DFT results

HSE12s+SOC run on AgBrCl (P21/m), sheet, 2 layers finished: WF = 7.08 eV
PBEsol+D3(BJ) run on In2PSb(10-10) (P-3m1), 3.4 Å slab finished: WF = 4.51 eV
HSE03 run on La3FeC3 (Cmcm), (100) surface, 8.6 Å film (remark: doubtful) finished: WF = 2.54 eV
rev-vdW-DF2 run on Rh4Ir5(0 0 1) (Immm), 11.4 Å slab finished: WF = 5.80 eV
r²SCAN+SOC run on AlTiZrSc(1 0 0) (P4/nmm), 6.2 Å slab finished: WF = 3.58 eV
HISS+SOC run on ZrTiZnGa (I-4m2), (100) surface, 6.2 Å film finished: WF = 3.84 eV
HSE06 run on VTe4, substitutional Mn impurity at the vanadium site in a sheet, sublattice concentration 1/4 (remark: doubtful: this k-mesh is coarse for a metal) finished: WF = 5.31 eV
HSE06 run on CoNi3 (R-3m), (11-20) surface, 3.7 Å film finished: WF = 4.13 eV
BEEF-vdW run on VCu2S4, substitutional Cl impurity at the S site in a sheet, sublattice concentration 1/16 finished: WF = 6.17 eV
r2SCAN run on ReWS3Se (Cm), sheet, 1-layer slab (remark: doubtful) finished: WF = 4.10 eV
r²SCAN+SOC run on ZnAg2Ca3(1 1 0) (P4/mmm), 10.2 Å slab finished: WF = 2.92 eV
r2SCAN run on InRh5Ta4(1 0 1) (P4/mmm), 8.5 Å slab finished: WF = 4.14 eV
r²SCAN-L run on LuNiAl2 (Cmcm), (001) surface, 16.9 Å film finished: WF = 4.05 eV
HISS run on V2CuGa (P21/m), (010) surface, 4.7 Å film finished: WF = 3.91 eV
r2SCAN run on SnAsSe3 (P6_3mc), sheet, 3 ML finished: WF = 5.12 eV
PBEsol run on Ag3Cu (P4/nmm), (100) surface, 7.1 Å film finished: WF = 4.31 eV